Computed values

Within HSE06, Ag₂TeS₂Se (Cmc2₁, orthorhombic) is found to have a calculated minimum direct band gap of 2.379 eV.